Computed values

HSE run on an O vacancy holding two H in amorphous InGaZnO4 (cooled at 3 K/ps), mean over sites (remark: a learned potential made the glass; not checked against measurements; the RPA puts such levels lower in energy) finished: (2+/0) transition level below the conduction band = -0.52 eV, EC − ε(+2/0) after any downhill hop in each charge state = -0.46 eV
HSE run on N on O's site in amorphous In-Ga-Zn oxide (In:Ga:Zn = 5:1:6), at an O site originally bonded to Zn at 1.97 Å, In at 2.05 Å, In at 2.12 Å, Zn at 2.33 Å (remark: a learned potential made the glass; not checked against measurements, and a related check on crystals missed; a single hole may be bound too weakly; one site in one model) finished: (+/0) donor level below the conduction band = 0.60 eV, (0/−) acceptor level below the conduction band = 0.68 eV, (+/0) donor level above the valence band = 1.56 eV, (0/−) acceptor level above the valence band = 1.48 eV
HSE run on interstitial O₂ molecule in a-InZnO with In:Zn = 1:1, at a site beside a void where it rests at charge 0 as a triplet O2 molecule, with O bonded to In at 2.39 Å, and O bonded to In at 2.64 Å (remark: a learned potential made the glass; not checked against measurements, and a related check on crystals missed; one site in one model) finished: (0/2−) transition level below the conduction band = 0.50 eV, (0/−) acceptor level below the conduction band = 0.62 eV, (−/2−) double acceptor level below the conduction band = 0.39 eV
HISS run on H interstitial in an amorphous In-Zn mixed oxide (In:Zn = 5:1 by moles of metal), 174-atom model no. 4 (remark: a learned potential made the glass; not checked against measurements) finished: conduction band minimum minus the (+1/-1) transition level from the lowest formation energy over sites in each charge state (only the hydride included for -1) = -1.02 eV
HSE run on O vacancy in amorphous In–Ga–Zn–O with a cation ratio In:Ga:Zn of 1:1:4, 156-atom model no. 1 (remark: a learned potential made the glass; not checked against measurements; the RPA puts such levels lower in energy) finished: trap depth below EC of the (+2/0) level, with the energetically preferred site taken for each charge = -0.04 eV
HSE run on substitutional fluorine impurity (F_O) in amorphous In-Ga-Zn-O of composition In:Ga:Zn = 1:2:1, O site, d(Ga–O) = 1.84, 1.87 Å and d(Zn–O) = 2.33 Å in the defect-free cell (remark: a learned potential made the glass; not checked against measurements; one site in one model; includes a lasting rearrangement of the glass) finished: (+/−) transition level below the conduction band = -0.70 eV
HSE06 (relaxed in HSE06) run on O vacancy in amorphous In–Ga–Zn–O with a cation ratio In:Ga:Zn of 5:1:3, 168-atom model no. 6 (remark: a learned potential made the glass; not checked against measurements; the RPA puts such levels lower in energy) finished: trap depth below EC of the (+2/0) level, with the energetically preferred site taken for each charge = -0.58 eV
HSE run on Sn_N in free-standing monolayer h-BN (remark: the conduction band edge is a weakly bound state; such values missed their lab check) finished: (+/0) donor level below the conduction band = 4.35 eV, (0/−) acceptor level below the conduction band = 2.02 eV
DD-PBE0 run on N on O's site in amorphous In-Ga oxide (In:Ga = 3:1), at an O site originally bonded to In at 2.15 Å, In at 2.16 Å, In at 2.17 Å, In at 2.21 Å (remark: a learned potential made the glass; not checked against measurements, and a related check on crystals missed; a single hole may be bound too weakly; one site in one model) finished: (0/−) acceptor level below the conduction band = 1.54 eV, (0/−) acceptor level above the valence band = 1.41 eV
HISS run on N on O's site in amorphous In-Ga-Zn oxide (In:Ga:Zn = 10:1:1), at an O site originally bonded to In at 2.01 Å, In at 2.12 Å, In at 2.14 Å (remark: a learned potential made the glass; not checked against measurements, and a related check on crystals missed; a single hole may be bound too weakly; one site in one model) finished: (+/0) donor level below the conduction band = 1.13 eV, (0/−) acceptor level below the conduction band = 0.56 eV, (+/0) donor level above the valence band = 1.85 eV, (0/−) acceptor level above the valence band = 2.42 eV
HISS run on O vacancy in amorphous In–Ga–Zn–O with a cation ratio In:Ga:Zn of 3:2:1, 174-atom model no. 5 (remark: a learned potential made the glass; not checked against measurements) finished: trap depth below EC of the (+2/0) level, with the energetically preferred site taken for each charge = 0.27 eV
r²SCAN run on V_O defect in amorphous In-Zn oxide, In/Zn = 1/2, 156-atom model no. 1 (remark: a learned potential made the glass; not checked against measurements; the RPA puts such levels lower in energy) finished: trap depth below EC of the (+2/0) level, with the energetically preferred site taken for each charge = -0.76 eV
r²SCAN run on peroxide state of self-trapped holes (charge +2) in amorphous In-Zn oxide with cation ratio In:Zn = 1:3, on atoms within a few Å of an O site at the VBM, initial O–Zn bond lengths 1.90, 1.92, 2.01 and 2.06 Å (remark: a learned potential made the glass; not checked against measurements, and a related check on crystals missed; one site in one model; the holes would rather be in the valence band) finished: (2+/0) transition level below the conduction band = 1.33 eV, (2+/0) transition level above the valence band = -0.32 eV
r²SCAN run on interstitial O₂ molecule in a-GaZnO with Ga:Zn = 1:2, void-adjacent site whose q = 0 configuration is triplet O₂ with neither O metal-bound (remark: a learned potential made the glass; not checked against measurements, and a related check on crystals missed; one site in one model) finished: (0/−) acceptor level below the conduction band = 0.34 eV
DD-PBE0 run on interstitial O₂ molecule in a-InZnO with In:Zn = 1:5, at a site beside a void where it rests at charge 0 as a triplet O2 molecule, with O bonded to Zn at 2.35 Å, Zn at 2.46 Å, and O bonded to Zn at 2.43 Å (remark: a learned potential made the glass; not checked against measurements, and a related check on crystals missed; one site in one model) finished: (0/2−) transition level below the conduction band = 0.98 eV, (0/−) acceptor level below the conduction band = 1.03 eV, (−/2−) double acceptor level below the conduction band = 0.92 eV
r²SCAN run on substitutional nitrogen impurity (N_O) in amorphous In-Ga-Zn-O of composition In:Ga:Zn = 1:3:2, O site, d(Ga–O) = 1.84, 1.85 Å and d(Zn–O) = 1.99 Å in the defect-free cell (remark: a learned potential made the glass; not checked against measurements, and a related check on crystals missed; a single hole may be bound too weakly; one site in one model) finished: (+/0) donor level below the conduction band = 1.10 eV, (0/−) acceptor level below the conduction band = 0.65 eV, (+/0) donor level above the valence band = 0.54 eV, (0/−) acceptor level above the valence band = 0.99 eV
r²SCAN run on substitutional nitrogen impurity (N_O) in amorphous In-Ga-Zn-O of composition In:Ga:Zn = 3:1:1, O site, original bond lengths Ga–O 1.86 Å, Zn–O 2.06 Å, In–O 2.34 and 2.48 Å (remark: a learned potential made the glass; not checked against measurements, and a related check on crystals missed; a single hole may be bound too weakly; one site in one model) finished: (+/0) donor level below the conduction band = 0.05 eV, (0/−) acceptor level below the conduction band = 0.24 eV, (+/0) donor level above the valence band = 1.18 eV, (0/−) acceptor level above the valence band = 0.99 eV
HSE run on interstitial O in amorphous In2O3, at a site where it rests at charge 0 as a peroxide ion, with O bonded to In at 2.15 Å, In at 2.40 Å, and O bonded to In at 2.20 Å, In at 2.23 Å, In at 2.26 Å (remark: a learned potential made the glass; not checked against measurements, and a related check on crystals missed; the RPA puts such levels lower in energy; one site in one model) finished: (0/2−) transition level below the conduction band = 0.39 eV
HISS run on peroxide state of self-trapped holes (charge +2) in amorphous In-Ga oxide with cation ratio In:Ga = 1:5, on atoms within a few angstroms of one oxygen site at the valence band top, originally bonded to gallium atoms at 1.84, 1.89 and 1.95 Å (remark: a learned potential made the glass; not checked against measurements, and a related check on crystals missed; one site in one model) finished: (2+/0) transition level below the conduction band = 2.41 eV, (2+/0) transition level above the valence band = 1.72 eV
HSE06 (relaxed in HSE06) run on F dopant at the O site of amorphous In-Ga-O with cation ratio In:Ga = 1:2, O position, pre-defect bond distances (Å): 1.85 (Ga), 2.12 (In), 2.19 (In), 2.21 (Ga) (remark: a learned potential made the glass; not checked against measurements; one site in one model; the ion has left its site, so it's more like an interstitial near a neutral vacancy) finished: (+/−) transition level below the conduction band = -0.54 eV
r²SCAN run on H interstitial in an amorphous In-Ga mixed oxide (In:Ga = 2:1 by moles of metal), 180-atom model no. 3 (remark: a learned potential made the glass; not checked against measurements; the RPA puts such levels lower in energy; the trap may ionise in a larger cell) finished: trap depth below EC of the (+1/-1) level, with the energetically preferred site taken for each charge = -0.94 eV
HSE06 (relaxed in HSE06) run on O vacancy in amorphous In–Ga–Zn–O with a cation ratio In:Ga:Zn of 2:3:1, 174-atom model no. 7 (remark: a learned potential made the glass; not checked against measurements; the RPA puts such levels lower in energy) finished: trap depth below EC of the (+2/0) level, with the energetically preferred site taken for each charge = -0.21 eV
HSE06 (relaxed in HSE06) run on interstitial O in amorphous In-Ga oxide (In:Ga = 1:1), at a site where it rests at charge 0 as a peroxide ion, with O bonded to Ga at 1.93 Å, Ga at 1.94 Å, and O bonded to Ga at 1.98 Å, In at 2.15 Å (remark: a learned potential made the glass; not checked against measurements, and a related check on crystals missed; one site in one model; includes a lasting rearrangement of the glass) finished: (0/−) acceptor level below the conduction band = 1.23 eV, (−/2−) double acceptor level below the conduction band = 1.48 eV, (0/2−) transition level above the valence band = 1.48 eV, (0/−) acceptor level above the valence band = 1.60 eV, (−/2−) double acceptor level above the valence band = 1.36 eV
HISS run on a-In-Ga-Zn-O (In:Ga:Zn = 1:4:1) containing an O_i defect, site average (remark: a learned potential made the glass; not checked against measurements, and a related check on crystals missed) finished: (0/2−) transition level below the conduction band = 1.72 eV, (0/2−) transition level above the valence band = 2.20 eV
HISS run on substitutional nitrogen impurity (N_O) in amorphous In-Ga-Zn-O of composition In:Ga:Zn = 3:1:2, on a fourfold-coordinated O site with In neighbors at 2.10, 2.18, 2.21 and 2.27 Å in the defect-free host (remark: a learned potential made the glass; not checked against measurements, and a related check on crystals missed; one site in one model; includes a lasting rearrangement of the glass) finished: (+/−) transition level below the conduction band = 1.17 eV, (+/−) transition level above the valence band = 2.01 eV
HSE06 (relaxed in HSE06) run on O interstitial in an amorphous Ga-Zn mixed oxide (Ga:Zn = 5:1 by moles of metal), at a site where it rests at charge 0 as a peroxide ion, with O bonded to Ga at 1.94 Å, Ga at 2.27 Å, and O bonded to Ga at 1.92 Å, Zn at 2.25 Å, Ga at 2.32 Å (remark: a learned potential made the glass; not checked against measurements, and a related check on crystals missed; the RPA puts such levels lower in energy; one site in one model) finished: (0/2−) transition level below the conduction band = 1.88 eV